Task: estimate the GGA-PBEsol result for Ge2SeTe [Cm] (biaxial ε_∥ = +2%, (010) plane).
Answer: volume 24.7 Å³/atom